Q: What does r2SCAN meta-GGA give for Ru4Pt2NiAl7 in P4mm?
A: The lattice constant a is 3.020 Å, the lattice constant c is 20.46 Å, the density is 9.273 g/cm³, the mean distance to the nearest neighbour is 2.552 Å, the shortest distance from Al to its first shell of neighbours is 2.485 Å and the longest distance from Al to its first shell of neighbours is 3.180 Å.

Q: What does r2SCAN meta-GGA give for Ge<sub>2</sub>PbC<sub>3</sub> in P3m1?
A: The lattice constant a is 3.395 Å, the lattice constant c is 8.669 Å, the density is 7.455 g/cm³, the mean distance to the nearest neighbour is 1.907 Å, the shortest distance from Ge to its first shell of neighbours is 2.056 Å and the longest distance from Ge to its first shell of neighbours is 2.085 Å.

Q: What does DFT (PBEsol) give for Ti<sub>3</sub>W<sub>2</sub>Al<sub>11</sub> in P4mm (-1.6% uniaxial strain along [110])?
A: The lattice constant a is 3.812 Å, the lattice constant c is 16.55 Å, the density is 5.581 g/cm³, the mean distance to the nearest neighbour is 2.674 Å, the shortest distance from Al to its first shell of neighbours is 2.673 Å and the longest distance from Al to its first shell of neighbours is 2.873 Å.

Q: What does DFT (PBEsol) give for NaAg3I4 in P-43m?
A: The lattice constant a is 6.601 Å, the density is 4.932 g/cm³, the mean distance to the nearest neighbour is 2.836 Å, the shortest distance from Na to its first shell of neighbours is 3.011 Å and the longest distance from Na to its first shell of neighbours is 3.011 Å.